[RPBE on rescaled rev-vdW-DF2 geometries] Sb in place of one Si atom in the top plane of the Si/Ti-terminated C54-TiSi2(131) surface, axes a < b < c (remark: the same calculation in rev-vdW-DF2 missed its lab check on pure metals): substitution energy of Sb for Si (Sb referenced to gas-phase SbH3 minus 3/2 H2, Si to solid Si) = -1.43 eV, segregation energy relative to the equivalent site 4.6 Å below the surface (negative if this site is favored) = -1.55 eV